Calculated properties

| Crystal | Symmetry | Case | Method | Remark | Result |
|---|---|---|---|---|---|
| scandium indium gallium nitride (Sc2In2GaN5) | Immm | - | BEEF-vdW | doubtful: it includes the strain energy of another functional's geometry | formation energy -0.53 eV per atom |
| intermetallic Ta8Pd | I4/mmm | - | MACE-MPA-0 (machine-learned potential) | - | minimum optical phonon frequency ω_min at the Γ point (imaginary modes negative) 71.91 cm⁻¹ |
| NiSiSe | - | (100) film, about 8 Å thick, with S for the outermost Se | DFT (r2SCAN) | - | IP 4.82 eV |
| ordered Mg0.875Zn0.125O | Cm | neutral O interstitial, 32-atom cell | hybrid DFT (HSE06) | - | maximum host-atom displacement 0.661 Å |